transition-state theory on r²SCAN+rVV10 run on a single Ta adatom on Cu(100) under 1.5% of biaxial compression (remark: not checked against measurements; functionals disagree on its spin; the prefactor is assumed, and may be tenfold off) finished: exchange rate per path with a surface atom at 25 °C = 0.058 s⁻¹, exchange rate per path with a surface atom at 100 °C = 32 s⁻¹, exchange rate per path with a surface atom at 250 °C = 43000 s⁻¹, exchange rate per path with a surface atom at 400 °C = 2.3e+06 s⁻¹
r²SCAN run on AlP [F-43m], (111)-oriented surface, 19.0 Å thick slab, stepped cut, 7.74 × 7.74 Å surface cell, γ = 60°, P atom 0.06 Å below the topmost atom on one of the two faces (remark: may depend on the slab's thickness) finished: net Bader charge = -2.13 e, nearest P–Al separation = 2.398 Å
DD-PBE0 on HSE06 geometries run on anatase TiO2, nickel-on-titanium substitution, charge +2, spin 1, about C2 symmetry, nucleus: Ti with 6 O at 1.81 to 2.16 Å, 2.16 Å from the atom with the most spin, mean of 2 alike (remark: a lower, rearranged state exists) finished: Voronoi spin population of the atom = -0.016 electrons
r²SCAN molecular dynamics run on initially bare Al(111), then modified (added F: 1.2 per nm²), recoil ejection of F from the surface, kick along the outward normal to the F atom, which has 1 F-Al bond to the surface and is outermost, 0.83 nm² cell at 0 K, one trajectory after a recoil of 6.61 eV (remark: the fragment may still share charge with the slab where its flight was stopped) finished: restoring force on the fluorine atom at t = 6.83 fs = 3.26 eV/Å, restoring force on the fluorine atom at t = 14.77 fs = 2.40 eV/Å, restoring force on the fluorine atom at t = 22.49 fs = 1.78 eV/Å, restoring force on the fluorine atom at t = 33.21 fs = 1.24 eV/Å, restoring force on the fluorine atom at t = 45.52 fs = 0.49 eV/Å, restoring force on the fluorine atom at t = 56.68 fs = 0.38 eV/Å
optB88-vdW//rev-vdW-DF2 run on reaction MoF5* + Si* → MoF4* + SiF* on Mo/Si-terminated tetragonal MoSi2(110) (remark: the same calculation in rev-vdW-DF2 missed its lab check; a much lower path may exist) finished: energy barrier measured from the isolated adsorbed reactants = 1.14 eV
HISS run on near-interface V_O, SiO2 on Si-strained Si0.75Ge0.25(001), 5.7 Å into the amorphous SiO2 from interface 1, total charge 0, reaction: Si-Si + HF → Si-F + H-Si (remark: one path at one site in one model; an end point may not be fully relaxed; the reactants have a lower arrangement; not checked against measurements) finished: forward reaction barrier = 1.35 eV, energy difference between final and initial states, E_f − Ei = -3.01 eV
r²SCAN on r²SCAN+rVV10 geometries run on clean Cu2O(111) slab, C atom (bonded to 2 O and C) of intact adsorbed acetic acid, surface concentration Γ = 0.81 nm⁻² (remark: another termination may be more stable; the surface is metastable, as it has a lower form; includes a rearrangement of the slab; less sure, as electrons probably drifted into a level that the hole pulls down) finished: C Bader charge (core-hole state, incl. hole charge) = 0.40 e, Bader electron gain ΔN of the adsorbate in response to core ionization (overestimates the transferred charge) = 0.62
r²SCAN+rVV10 run on 1T-TiS2 monolayer, free-standing, with one top-side S point vacancy and one Zr atom, at the top of the penetration barrier finished: h above the central plane of the sheet = -0.51 Å, Bader charge on the Zr atom = 1.86 e, local magnetic moment on the Zr atom from Hirshfeld partitioning = 0.01 μB, total spin moment of the cell = 2 μB, closest Zr–S distance = 2.31 Å, closest Zr–Ti distance = 2.94 Å
r²SCAN on HSE06 geometries run on B4 ZnO, iridium-on-zinc substitution, charge +1, spin 1, about Cs symmetry, nucleus: Zn with 4 O at 1.96 to 1.99 Å, 3.19 Å from the atom with the most spin, mean of 2 alike finished: quadrupole coupling constant of ⁶⁷Zn = 8.21 MHz, Voronoi spin population of the atom = 0.011 electrons
rev-vdW-DF2 run on (CH3)2NNH2* → CH3N(CH2)NH2* + H* on Mo(110) precovered with 10.7 F/nm², cell cross-section 1.12 nm^2 (remark: this method missed its lab check on clean surfaces' barriers; the layer has a lower arrangement that the search missed; the barrier may be too high, as the path starts above the reactants' lowest state; the layer rearranges into a higher form than its reference, and a lower one may exist; any barrier to entering the layer is left out) finished: TS energy vs. gas-phase reactant = -1.26 eV
HSE06 run on vacant O site near the interface of orthorhombic-phase Hf0.5Zr0.5O2(100) on amorphous Al2O3, 2.8 Å from interface 2 on the o-Hf0.5Zr0.5O2 side, site with 2 Hf and 2 Zr neighbours (remark: one site in one model; this method missed its lab check) finished: isotropic part of the 91Zr hyperfine tensor at the atom with the largest spin, charge state +1 = -58.9 MHz
GGA-PBEsol run on AlN(10-10), with one NH2 on each top Al and one H on each top N, band of the antisymmetric N-H stretch of hydrogen-bonded NH2 bonded to Al (one mode per cell) at the reacting site before the step N-H* + N-Hf(NH2)3* → (N)2Hf(NH2)2* + NH3 (earlier: HfCl4 binds at N-H and loses Cl as HCl, then NH3 replaces the grafted group's Cl with NH2, releasing HCl (three times)), 0.9 nm² cell (remark: not checked against measurements; another conformer than in r2SCAN+rVV10; rough, from few k-points) finished: integrated IR absorption intensity per cell, summed over both in-plane polarisations = 40 km/mol
HSE06 ΔSCF on r²SCAN geometries run on amorphous indium gallium oxide with an atomic In:Ga ratio of 1:1, In atom (with a share of the trapped electrons; neighbours O at 2.15, 2.18, 2.20 and 2.47 Å; nearest metal Ga at 2.70 Å; 2.86 Å from the defect) at interstitial H (charge -1; as a hydroxyl; nearest metals Ga at 2.3 Å, Ga at 2.5 Å, In at 2.6 Å, Ga at 2.6 Å and In at 2.9 Å) (remark: not checked against measurements; a learned potential made the glass; metals trap two of the electrons, and in HSE06 such forms are almost never as stable as charge +1; includes a lasting rearrangement of the glass; without the cell's charged background, about 0.2 eV higher per unit of positive charge) finished: In 3d binding energy relative to the average for indium in the defect-free film = -0.11 eV
HSE06 run on a regular As-As bond with added NH near the interface of Al2O3 on As-terminated GaAs(001), 1.0 Å into the GaAs from interface 1, the upper As-terminated (001) face of GaAs against Al2O3 (remark: one site in one model; shallow levels aren't counted; a lower structure may be missing; the passivant doesn't stay bonded at the defect; includes a wider rearrangement of the stack) finished: stable charge state q at EF = EV (GaAs) = -1 e, q (EF at GaAs CBM) = -2 e
rev-vdW-DF2 run on reaction Ti(CH3)2Cp2* → Ti(CH3)2(Cp)* + (Cp)* on Si-terminated C54-TiSi2(111) precovered with 5.5 I per nm², cell cross-section 1.82 nm^2 (remark: this method missed its lab check on clean surfaces' barriers; the surface itself rearranges; DFT didn't follow the whole path) finished: ETS − EIS, with the adsorbed reactant as initial state = 1.47 eV
r²SCAN on HSE06 geometries run on diamond (C), complex of a substitutional aluminum dopant and the carbon self-interstitial, charge 0, spin 1/2, about C1 symmetry, nucleus: C with 3 C at 1.33 to 1.44 Å, part of the defect and with the most spin (remark: in a test radical the isotropic part was over 25% off the all-electron value) finished: ¹³C Fermi contact term a = 139 MHz, ¹³C anisotropic hyperfine parameter b (A∥ = a + 2b) = 83.1 MHz
HSE06 run on interstitial molecular O2 in amorphous indium gallium oxide (In:Ga = 3:1), adjacent to a void, where the charge 0 state is a triplet O2 molecule with no metal bound to either O (remark: a learned potential made the glass; not checked against measurements, and a related check on crystals missed; one site in one model) finished: trap depth Ec − Et (0/-2) = 0.30 eV, trap depth Ec − Et (0/-1) = 0.41 eV, trap depth Ec − Et (-1/-2) = 0.18 eV
ωB97M-V/C-PCM//B3LYP-D4 with no outer waters run on reaction of [Bi(C3H4N2)(H2O)7]³⁺ with C3H4N2 in water to yield [Bi(C3H4N2)2(H2O)6]³⁺ and H2O, ligand, in any protonation state: imidazole (remark: the same calculation in ωB97M-V/SMD missed its lab check) finished: log₁₀ K_bind (25 °C) = 5.3
PBEsol on r²SCAN geometries run on RuTi [Pm-3m], potassium-on-titanium substitution, chemical potentials bounded by the elemental phases or spontaneous vacancy formation, competing compounds not considered (remark: not checked against measurements; may not be converged with the cell's size) finished: heat of solution of bulk potassium at the Ru-rich limit = 5.10 eV, heat of solution of bulk potassium at the Ti-rich limit = 6.61 eV
TASK on r²SCAN geometries run on InAlP2:Ge (P-4m2, [Ge] = 6.8×10²⁰ cm⁻³, 6.25% of Al sites), ordered alloy, neutral dopants in a periodic supercell, undoped r2SCAN lattice parameters, without SOC (remark: not checked against measurements) finished: separation above the conduction band edge of the valley at 0.21 of the way from Γ to Z, undoped host = 0.113 eV, doping-induced change in the energy of the conduction valley at 0.21 of the way along Γ→Z relative to the CBM = -0.041 eV, height of the R conduction valley above the conduction band minimum, undoped host = 0.117 eV, change upon doping in the energy offset of the R conduction valley from the CBM = 0.013 eV
r²SCAN run on rhombohedral LaAlO3 [R-3c], N on O's site next to a vacancy of O, charge +3 (remark: such values missed their lab check) finished: initial-state shift in O 1s core-electron binding energy (ΔCEBE) from its perfect-crystal value, for a single atom 3.3 Å from the defect center = 0.59 eV, initial-state shift in O 1s core-electron binding energy (ΔCEBE) from its perfect-crystal value, for a single atom 3.4 Å from the defect center = 0.60 eV, initial-state shift in O 1s core-electron binding energy (ΔCEBE) from its perfect-crystal value, for a single atom 3.5 Å from the defect center = 0.31 eV, initial-state shift in O 1s core-electron binding energy (ΔCEBE) from its perfect-crystal value, for a single atom 3.7 Å from the defect center = 0.55 eV, initial-state shift in O 1s core-electron binding energy (ΔCEBE) from its perfect-crystal value, for a single atom 4.8 Å from the defect center = 0.59 eV
r²SCAN ΔSCF on r²SCAN+rVV10 geometries run on clean GaAs(110) slab, N atom (bonded to 2 C and Sn; one of 2 alike) of intact adsorbed Sn(NMe2)4, surface concentration Γ = 0.74 nm⁻² (remark: its lab check passed, but had no case like this; partly dissociated, with a bond stretched by over 18%) finished: binding energy Eb of the nitrogen 1s level with respect to the vacuum level of the surface without adsorbates (calibrated to one measured line) = 402.54 eV
BEEF-vdW on rev-vdW-DF2 geometries run on bare CoSi2(111), ending in a Si-Co-Si trilayer, ordered monolayer of the amine C8H19N (R-NH2 → RNH2*, R = octyl) (remark: this kind of calculation missed its lab check; at one density or more, not every molecule is bonded to the surface) finished: coverage Γ of lowest E per molecule (tested at 3.28, 4.1 and 5.47) = 3.28 molecules/nm²
r²SCAN run on amorphous indium gallium zinc oxide with an atomic ratio of In:Ga:Zn = 2:1:3, Zn atom (bonded to 4 O at 1.85 to 2.08 Å), no defects, quench #5 (remark: such values missed their lab check; a learned potential made the glass) finished: ⁶⁷Zn NQCC (C_Q) = -29.4 MHz, electric field gradient asymmetry parameter = 0.46
r²SCAN run on amorphous In-Zn oxide (In:Zn = 2:1), Zn atom (bonded to 4 O; 3.78 Å from the defect) at interstitial H (charge +1; as a hydroxyl; nearest metals Zn at 2.4 Å, Zn at 2.5 Å, Zn at 2.5 Å, In at 2.8 Å and Zn at 2.9 Å) (remark: such values missed their lab check; a learned potential made the glass) finished: ⁶⁷Zn NQCC (C_Q) = 20.3 MHz, electric field gradient asymmetry parameter = 0.13
r²SCAN run on wurtzite GaN, complex of an arsenic-on-nitrogen substitution and a boron-on-gallium substitution, charge 0, Cs symmetry, local vibrational mode: the 5th highest of 5, mostly of atoms other than the defect's B, in a phonon gap finished: fraction of the mode's kinetic energy on one As atom 2.02 Å from the defect B atom = 0.40, fraction of the mode's kinetic energy on a nearby Ga atom (larger contribution of 2 such atoms) = 0.27, modal KE fraction (nearby Ga, lower value of 2) = 0.09
GGA-PBEsol run on perovskite (SrHfO3)_8 cell with 1 O missing and Er occupying 2 of the Hf positions, most stable configuration found, fully relaxed, Pm symmetry, pseudocubic a ≤ b ≤ c, clamped single-domain values at 0 K (remark: not checked against measurements) finished: effective dielectric constant along the a axis over a ±1 MV/cm field range = 33.3, field-induced polarization along a at 1 MV/cm = 2.86 μC/cm2, energy-storage density W at E = 1 MV/cm (E ∥ a) = 1.43 J/cm³
LAK on r²SCAN geometries run on a-InGaZnO4 (cooling rate 3 K/ps), H atom (of a hydroxyl; nearest O at 0.968 and 2.22 Å; its O has Zn at 2.08 Å (which has 3 O), In at 2.15 Å (6 O), In at 2.43 Å (6 O)) at interstitial H (charge -1; as a hydroxyl; nearest metals Zn at 2.5 Å, In at 2.6 Å, In at 2.7 Å, In at 2.7 Å and In at 2.7 Å) (remark: such values missed their lab check, which had only other elements; a learned potential made the glass; metals trap two of the electrons, and in HSE06 such forms are almost never as stable as charge +1; includes a lasting rearrangement of the glass) finished: ²H quadrupole coupling constant C_Q = 0.291 MHz, electric field gradient asymmetry parameter = 0.03
HSE06 on r²SCAN geometries run on amorphous indium gallium zinc oxide with an atomic ratio of In:Ga:Zn = 1:3:2, O atom (bonded to 1 In, 1 Ga and 2 Zn at 1.87 to 2.24 Å), no defects, quench #8 (remark: such values missed their lab check; a learned potential made the glass) finished: ¹⁷O C_Q = -1.46 MHz
r²SCAN on HSE06 geometries run on hexagonal BN, complex of a magnesium-on-boron substitution and antisite nitrogen on the boron sublattice, at the measured lattice, charge +2, spin 1/2, about C1 symmetry, nucleus: B with 3 N at 1.43 to 1.46 Å, 1.43 Å from the atom with the most spin finished: CQ(¹¹B) = 3.69 MHz, Voronoi spin population of the atom = 0.002 electrons
r²SCAN run on ZrO2, tetragonal, S.G. P42/nmc, cation sites 3.12% Si and 3.12% Sn, fully relaxed Zr30SiSnO64 supercell, one special quasi-random structure (remark: not checked against measurements) finished: theoretical band gap Eg (counting any defect levels) = 4.53 eV
r²SCAN+rVV10 run on HNMe2 adsorbed on hydroxylated monoclinic ZrO2(-111), with 2.3 terminal OH, 2.3 bridging OH and 2.3 H2O per nm², coverage 0.75 per nm², intact (remark: not checked against measurements) finished: adsorption energy, negative when adsorption is favourable = -1.27 eV